First-principles data

crystal; system; method; remark; result
clean (111) facet of Pt; inhibitor layer of bis(dimethylamino)dimethylsilane (bound by SiMe2(NMe2)2 → SiC6H17N2* + ½ H2), supercell area 1.67 nm², surface density 0.6 molecules per nm²; r2SCAN+rVV10; -; "mean length of the C-Pt bonds to the surface 2.06 Å; mean length of the N-Pt bonds to the surface 2.18 Å; mean Bader charge of a molecule's largest adsorbed fragment 0.33 e; change in the cell's dipole moment from the uninhibited surface (positive if its positive end points outward) 1.47 e Å"
gaseous Ti(SiH3)Cl3; name: trichloro(silyl)titanium; ωB97M-V without VV10//ωB97X-D3(BJ); not checked against measurements; mean static electronic polarizability 16.6 Å³
geminal-silanol-terminated α-quartz SiO₂(0001) (9.7 OH nm⁻²); "etch step (*O)SiCl3 + HF(g) → *OH + SiCl3F(g) (HF breaking the last Si-O back bond; once the site has reacted with 1 HCl), in-plane cell area of 1.44 nm²"; r2SCAN+rVV10; -; "highest occupied level of the slab (after the step, with any gaseous product gone, relative to vacuum) -8.14 eV; lowest unoccupied level of the slab (after the step, with any gaseous product gone, relative to vacuum) -1.89 eV; change in the cell's outward dipole (after the step, with any gaseous product gone, from the surface before the step) -0.12 e Å"
aqueous cleavage of the Si-O bond of Si((CH2)3NH2)(OH)2-OSiH3 (a cluster model of a low-k film or a silane's monolayer) by OH⁻; associative attack at 1 molar etchant, with 3 more water molecules included explicitly; LC-ωPBE-D3(BJ)/SMD//B3LYP-D4; this method missed its lab check; "Gibbs energy of the reactant complex relative to the separated reactants (25 °C) -2.4 kJ/mol; Gibbs energy of the first transition state relative to the separated reactants (Si-O forms, 25 °C) 64.8 kJ/mol; Gibbs energy of the intermediate relative to the separated reactants (adduct, 25 °C) 41.6 kJ/mol; Gibbs energy of the second transition state relative to the separated reactants (Si-O breaks, 25 °C) 62.9 kJ/mol; Gibbs energy of the product complex relative to the separated reactants (25 °C) 5.1 kJ/mol"
uncovered (110) face of molybdenum; N atom (bonded to O, and to 3 Mo of the surface) of intact adsorbed NO, coverage 0.89 × 10¹⁴ cm⁻²; PBEsol ΔSCF on r2SCAN+rVV10 geometries; not checked against measurements; core-level N 1s binding-energy shift (relative to N bonded to 3 H in gaseous NH3, after adding the adsorbate-free surface's work function) -2.44 eV
CH₂CHCHCH₂ + O → CH₂CHCCH₂ + OH reaction with all species adsorbed on Ir(111); -; rev-vdW-DF2; a lower path, on which other bonds change too, may exist; "C-H distance in the transition state (breaking bond) 1.49 Å; H-O distance in the transition state (forming bond) 1.13 Å; magnitude of the transition state's imaginary frequency (rigid slab) 928 cm-1; net Bader charge on the adsorbate in the transition state -0.75 e; zero-point correction to the forward barrier -0.17 eV"
adsorbed Al atom on Al/Ru-terminated Ru₂Al₃(112) (Os₂Al₃ structure); without reconstruction, thermodynamically most stable termination; DFT-r2SCAN; "this method missed its lab check on pure metals' adatoms; uses lower magnetic states in which it wasn't relaxed; this ideal face wouldn't be stable in equilibrium"; migration barrier (along [-110]) 0.92 eV
vapor-phase SiH₂ insertion into a bond of SiH(CH₃)₃ producing CH₃Si(CH₃)₂SiH₃; -; transition-state theory with Eckart tunneling on PBE0-D3(BJ)//ωB97X-D3(BJ); "the same calculation in ωB97M-V missed its lab check on rates; in ωB97M-V at 300 °C it's limited by collisions, so only an upper bound; a lower saddle may exist; overstated, as the saddle lies below the reactants; may be far slower at low pressure"; "log10 of the rate constant in cm³ molecule⁻¹ s⁻¹ (100 °C, high-pressure limit) -9.3; log10 of the rate constant in cm³ molecule⁻¹ s⁻¹ (200 °C, high-pressure limit) -9.3; log10 of the rate constant in cm³ molecule⁻¹ s⁻¹ (300 °C, high-pressure limit) -9.2; log10 of the rate constant in cm³ molecule⁻¹ s⁻¹ (400 °C, high-pressure limit) -9.2"